[r2SCAN+rVV10 with HSE06 band edges] CsHoZnTe3 in Cmcm, Zr on Ho's site: spectral width of the emission at T = 300 K (h⁺ capture, initial q = 0) = 0.26 eV
[HSE06] Al7BN8 in Cm, interstitial N: spectral width of the emission at T = 300 K (h⁺ capture, initial q = -1) = 0.81 eV
[r2SCAN with HSE06 band edges] normal spinel magnesium aluminate, point defect Li_{Mg} (remark: further charges may be stable): FWHM at 300 K of the luminescence from electron capture by a centre of charge 0 = 0.84 eV
[r2SCAN with HSE06 band edges] CaZnO2 in Pna2_1, point defect v_{Ca}: FWHM at 300 K of the luminescence from electron capture by a centre of charge -1 = 0.56 eV
[r2SCAN with HSE06 band edges] rhombohedral aluminum fluoride, point defect Ta_{i}: FWHM at 300 K of the luminescence from electron capture by a centre of charge +3 = 1.07 eV
[r2SCAN with HSE06 band edges] Lu2O3 in Ia-3, Zr on Lu's site, site 8a at 0 0 0 (remark: further charges may be stable): spectral width of the emission at T = 300 K (h⁺ capture, initial q = 0) = 0.64 eV
[r2SCAN with HSE06 band edges] magnesium cyanamide (MgCN2) in R-3m, point defect Zn_{Mg}: spectral width of the emission at T = 300 K (h⁺ capture, initial q = -1) = 0.55 eV
[r2SCAN with HSE06 band edges] CaGe2O5 in Pbam, point defect Ca_{Ge}, site multiplicity 4, Wyckoff letter h, frac. coords 0.11 0.65 0.5 (remark: further charges may be stable): FWHM at 300 K of the luminescence from electron capture by a centre of charge -1 = 0.73 eV
[r2SCAN with HSE06 band edges] delta-strontium metasilicate, point defect N_{O}, on the 2i (0.44, 0.69, 0.86) site: FWHM at 300 K of the luminescence from electron capture by a centre of charge 0 = 0.82 eV
[r2SCAN with HSE06 band edges] yttrium orthosilicate (Y2SiO5) in P2_1/c, point defect F_{O}, at (0.11, 0.12, 0.94) on a 4e lattice site (remark: further charges may be stable): spectral width of the emission at T = 300 K (h⁺ capture, initial q = 0) = 0.70 eV
[r2SCAN with HSE06 band edges] AgCuS in Pnma, Co on Cu's site: FWHM at 300 K of the luminescence from electron capture by a centre of charge +1 = 0.26 eV
[HSE06] ScAl7N8 in Cm, Mg on Al's site, site 2a at 0.51 0 0.01 (remark: further charges may be stable): FWHM at 300 K of the luminescence from electron capture by a centre of charge 0 = 0.58 eV
[r2SCAN with HSE06 band edges] wurtzite beryllium oxide in P6_3mc, substitutional vanadium on the Be site: spectral width of the emission at T = 300 K (h⁺ capture, initial q = 0) = 0.84 eV
[r2SCAN with HSE06 band edges] Ba2WO3F4 in Cc, point defect F_{O}, position 4a, x/a = 0.06, y/b = 0.41, z/c = 0.18: spectral width of the emission at T = 300 K (h⁺ capture, initial q = 0) = 0.75 eV
[r2SCAN+rVV10 with HSE06 band edges] Ba2SrAs4 in Fdd2, point defect Si_{As}, site multiplicity 16, Wyckoff letter b, coordinates 0.08, 0, 0.01: spectral width of the emission at T = 300 K (h⁺ capture, initial q = -1) = 0.25 eV
[r2SCAN with HSE06 band edges] Cu2MgSiSe2S2 in Fmm2, point defect v_{S}: FWHM at 300 K of the luminescence from electron capture by a centre of charge +2 = 0.30 eV
[r2SCAN+rVV10 with HSE06 band edges] CsNaTe in P4/nmm, point defect Na_{Cs}: FWHM at 300 K of the luminescence from electron capture by a centre of charge +1 = 0.39 eV
[r2SCAN with HSE06 band edges] BiSnSbO6 in P-31c, point defect Sn_{Bi} (remark: further charges may be stable): spectral width of the emission at T = 300 K (h⁺ capture, initial q = -1) = 0.56 eV
[r2SCAN with HSE06 band edges] wurtzite AlN in P63mc, interstitial Co (remark: further charges may be stable): spectral width of the emission at T = 300 K (h⁺ capture, initial q = 0) = 0.72 eV
[r2SCAN+rVV10 with HSE06 band edges] BaGeSiS4 in P21/m, Pm on Ge's site: spectral width of the emission at T = 300 K (h⁺ capture, initial q = 0) = 0.52 eV
[r2SCAN with HSE06 band edges] quartz-type germanium dioxide, point defect Ga_{Ge}: FWHM at 300 K of the luminescence from electron capture by a centre of charge 0 = 0.70 eV
[r2SCAN with HSE06 band edges] MgZnO2 in Pmc2_1, point defect Li_{Mg} (remark: further charges may be stable): FWHM at 300 K of the luminescence from electron capture by a centre of charge 0 = 0.56 eV
[r2SCAN+rVV10 with HSE06 band edges] GaAlTe3 in Cc, point defect v_{Al} (remark: further charges may be stable): spectral width of the emission at T = 300 K (h⁺ capture, initial q = -2) = 0.39 eV
[r2SCAN with HSE06 band edges] Cs3LiTi7O16 in P1, interstitial H: spectral width of the emission at T = 300 K (h⁺ capture, initial q = 0) = 0.67 eV